| Formula | Theory | Remark | log10(k_des/s⁻¹) at 200 °C | log10(k_des/s⁻¹) at 300 °C | log10(k_des/s⁻¹) at 400 °C |
|---|---|---|---|---|---|
| SiH2Cl2 surface species on a Mo3Si(110) slab with silicon termination | detailed balance with unit sticking on r2SCAN+rVV10//rev-vdW-DF2 | the same calculation in rev-vdW-DF2 missed its lab check on binding energies; some starts fell apart, so it may be short-lived | -0.3 | 2.7 | 4.8 |
| Mo(111) with adsorbed SiH2F2 | detailed balance with unit sticking on RPBE//rev-vdW-DF2 | the same calculation in rev-vdW-DF2 missed its lab check on binding energies; some starts fell apart, so it may be short-lived | 7.4 | 8.9 | 10.0 |
| AlH2F surface species on a RuAl(100) slab with aluminum termination | detailed balance with unit sticking on r2SCAN+rVV10//rev-vdW-DF2 | the same calculation in rev-vdW-DF2 missed its lab check on binding energies | -10.0 | -5.2 | -1.9 |
| H2 adsorbed on Co/Si-terminated CoSi2(110) | detailed balance with unit sticking on r2SCAN+rVV10//rev-vdW-DF2 | the same calculation in rev-vdW-DF2 missed its lab check on binding energies | 9.9 | 10.7 | 11.2 |
| CH3CH(CH3)OH surface species on an Al3Ti(110) slab with aluminum termination | detailed balance with unit sticking on rev-vdW-DF2 | this method missed its lab check on binding energies | 8.3 | 9.7 | 10.6 |
| CO2 adsorbed on Si-terminated IrSi(011) (axes b < a < c) | detailed balance with unit sticking on optB88-vdW//rev-vdW-DF2 | the same calculation in rev-vdW-DF2 missed its lab check on binding energies | 6.6 | 8.2 | 9.4 |
| Rh(211) with adsorbed Al(CH3)2F | detailed balance with unit sticking on RPBE//rev-vdW-DF2 | the same calculation in rev-vdW-DF2 missed its lab check on binding energies; some starts fell apart, so it may be short-lived | 4.2 | 6.4 | 8.0 |
| Sc(N(CH3)2)3 adsorbed on Al/Sc-terminated Al3Sc(111) | detailed balance with unit sticking on r2SCAN+rVV10//rev-vdW-DF2 | the same calculation in rev-vdW-DF2 missed its lab check on binding energies | -10.4 | -5.2 | -1.5 |
| Mo(PF3)6 adspecies on the Si termination of tetragonal MoSi2(112) | detailed balance with unit sticking on r2SCAN+rVV10//rev-vdW-DF2 | the same calculation in rev-vdW-DF2 missed its lab check on binding energies | 12.2 | 13.1 | 13.8 |
| SiH3OH adspecies on the Si termination of tetragonal WSi2(112) | detailed balance with unit sticking on r2SCAN+rVV10//rev-vdW-DF2 | the same calculation in rev-vdW-DF2 missed its lab check on binding energies | 9.4 | 10.5 | 11.3 |
| SiF2I2 surface species on a NiSi2(111) slab with silicon termination | detailed balance with unit sticking on rev-vdW-DF2 | this method missed its lab check on binding energies | 12.5 | 13.2 | 13.7 |
| AlH3 adsorbate on the Al/Ir-terminated IrAl(110) facet | detailed balance with unit sticking on rev-vdW-DF2 | this method missed its lab check on binding energies; a bond is so stretched that an adsorbate may be little more than its pieces | -22.7 | -16.0 | -11.3 |